Calculated properties

1. AgSn2Se3 (space group Immm): PET-OMat-S (machine-learned potential) (remark: without LO-TO splitting) highest-frequency Γ mode without LO–TO splitting 131 cm-1
2. ScAuAgGa (space group F-43m), (110) surface, 9.2 Å film: r²SCAN+SOC calculated band gap 0.00 eV
3. MgCr₃Fe₂O₈ (space group R3m, rhombohedral), V_{Fe}⁰ (6-fold site), supercell of 28 atoms: HISS cell spin magnetic moment 12 μ_B, maximum site-projected spin moment 4.203 μ_B
4. RuNi5 (space group Pmmn), (010) surface, 11.2 Å film: PBEsol+DMFT highest long-lived on-site d-electron moment in the paramagnetic (PM) phase 0.429 μ_B, largest instantaneous d-shell moment m_inst 1.595 μ_B, quasiparticle mass renormalization 1.932
5. B₂CSe (space group I4̄2d, tetragonal): DD-r²SCANH calculated band gap 1.70 eV
6. ordered Ta₀.₈Nb₀.₂Mo(101) surface (space group P4/mmm, tetragonal), thickness t = 9.4 Å: DFT-PBEsol E_vac − E_F 3.99 eV
7. BaCaAs2 (space group P-6m2): DFT (r2SCAN) (remark: doubtful: the gap is so narrow that the bands may be inverted) hole effective mass (harmonic mean over directions) 0.685 m_0
8. cadmium iodide (CdI₂) (space group P3̄m1, trigonal): HSE06+D3 calculated band gap 3.27 eV; vs measured: CdI2 (phase not stated): band gap = 3.5 eV
9. ordered Mg₀.₂₅Hg₀.₇₅Te (space group P4̄3m, cubic), Ga_{Hg}, on 1 of 12 sublattice sites: SG4 (remark: doubtful) substitution energy -0.07 eV
10. CsAuTe₂Se(010) surface (space group C2/c, monoclinic), thickness t = 13.2 Å: DFT (LDA) CBM depth below vacuum 3.34 eV
11. Sn₂Si₆C₂Ge₅P (space group P1, triclinic), close dopant pair: mBEEF (remark: doubtful: it includes the strain energy of another functional's geometry) pair association energy (negative favors association) 0.141 eV
12. TiCr₂Te₅S (space group Cm, monoclinic): rVV10 net spin moment 0.57 μB per atom
13. CuAsF₅ (space group C2/c, monoclinic), freestanding sheet, N = 2 layers: HSE06+D3 (remark: not the ground state) E_vac − E_VBM 9.49 eV
14. TaIr (space group Pmma, orthorhombic), Nb_{Ta} (site 2 of 2), Nb doping level: 4.17%: DFT-PBEsol density of states within about 0.4 eV of the Fermi energy 0.755 states/eV per atom
15. Mg5Rh4Pd (space group P4/mmm), (110) surface, 4.4 Å film: MS1 density of states within about 0.2 eV of the Fermi energy 1.209 states/eV per atom
16. ordered LaP₀.₅As₀.₅(112̄0) surface (space group R3̄m, rhombohedral), thickness t = 8.5 Å: r²SCAN+rVV10 (remark: doubtful: it includes the strain energy of another functional's geometry) γ_surf 1.33 J/m²
17. Mg2CuInSe4 (space group Cm), Sn substituting for In, 1 in 6: DFT (r2SCAN) substitution energy 1.29 eV
18. Pt₂Cu, thin (0001)-oriented layer, thickness ~13 Å, Pd replacing the outermost Pt atoms: DFT (LDA) E_vac − E_F 5.64 eV
19. CaNi₂Cu₄ (space group I4/mmm, tetragonal), Fe_{Ni}, on 1 of 8 sublattice sites: DFT (r2SCAN) lattice constant a 6.261 angstrom, length of lattice vector c 4.786 angstrom, mean dopant–neighbour distance over the 10 closest atoms 2.547 angstrom, change in cell volume per atom 0.923 %
20. Ba₇F₁₂Cl₂ (space group P6̄, hexagonal), V_{Cl}⁰ (15-fold site), supercell of 42 atoms: r²SCAN+D3(BJ)-ATM cell spin magnetic moment 1 μ_B, maximum site-projected spin moment 0.016 μ_B
21. Ru₂CuAl₃ (space group Cmmm, orthorhombic): DFT (LDA) density of states within about 0.2 eV of the Fermi energy 0.323 states/eV per atom
22. Y2MnNi3Ga4 (space group P-4m2), neutral Ga vacancy (site 2 of 3), 30-atom cell, from the pure elements: MACE-MPA-0 (machine-learned potential) defect formation enthalpy ΔH_f 1.90 eV
23. In2S3 (space group R-3c), Nb substituting for In, 1 in 12: N12 (remark: doubtful: the moment doesn't fit the electron count, so bands are partly filled on this k-mesh) cell spin magnetic moment 0.626 μ_B, maximum site-projected spin moment 0.296 μ_B
24. SrCaTi₂O₆(100) surface (space group I4̄2m, tetragonal), thickness t = 5.4 Å: BEEF-vdW CBM depth below vacuum 2.67 eV